compound; system; method; remark; log10 of the net rate per site in s⁻¹, ignoring competing reactions (250 °C); log10 of the net rate per site in s⁻¹, ignoring competing reactions (400 °C); log10 of the net rate per site in s⁻¹, ignoring competing reactions (550 °C)
pristine W(110); "reaction [C3H4F3S]* + MoCl5 → Cl* + [C3H4F3S]MoCl4* at a full inhibitor layer of CF3C2H4SH (bound by CF3C2H4SH → C3H4SF3* + ½ H2; 6.1 per nm²), less one molecule per cell,, 1.48 nm² periodic slab, gas held at 10 Pa"; transition-state theory on r2SCAN+rVV10; "not checked against measurements; from a constrained structure, not a true saddle; the reference layer relaxed to a lower form; the top may be a constrained point on the way into the layer; with estimated vibrations"; -4.2; -3.6; -3.1